First-principles data

SrCaSSe (R3m, rhombohedral) was studied in TASK, where its computed smallest direct gap equals 4.308 eV.

PbSc2SnO6 (R3, rhombohedral) was studied in HSE06, where its computed smallest direct gap equals 3.603 eV, its hole conductivity effective mass (directional harmonic mean) equals 2.255 mₑ, its VRH shear modulus G equals 64.33 GPa, its polycrystalline Young's modulus (Hill) equals 169.1 GPa, its C11 equals 270.4 GPa and its C12 equals 131.1 GPa.

Rb4Li2BiSb (Amm2, orthorhombic) (+3% uniaxial strain along [001], other dimensions held) was studied in HSE06, where its computed smallest direct gap equals 1.148 eV, its strain energy equals 2.419 meV per atom and its σ_uniaxial (tensile > 0) equals 0.615 GPa.

Within PBEsol, B2NP (P-4m2) is found to have a computed smallest direct gap of 1.066 eV.

Within r²SCAN0, LiHfPdGa (F-43m) (on the lattice of LiTiPdGa) is found to have a computed smallest direct gap of 2.830 eV.

Within HSE06, MgSc2ZrN4 (I-42m, tetragonal) is found to have a computed smallest direct gap of 3.546 eV, a VRH shear modulus G of 51.01 GPa, a polycrystalline Young's modulus (Hill) of 136.7 GPa, a C11 of 174.0 GPa, a C12 of 123.3 GPa and a C13 of 124.8 GPa.

Within HSE06, AgIn2PS2 (I-4m2) (on the lattice of AgIn2AsS2) is found to have a computed smallest direct gap of 1.104 eV.

Ge2As2S2Te3 (R3m) was studied in r²SCAN+rVV10, where its computed smallest direct gap equals 0.389 eV.

Within r2SCAN, CdBi2HfO6 (R3, rhombohedral) is found to have a computed smallest direct gap of 3.596 eV.

Li3As (Fm-3m, cubic) was studied in WC, where its computed smallest direct gap equals 2.466 eV.

Within PBEsol+D3(BJ)+SOC, CsZnP (P-6m2, hexagonal) is found to have a computed smallest direct gap of 0.691 eV.

Within HSE06+D3, Bi2STeF2 (P3m1) is found to have a computed smallest direct gap of 1.923 eV.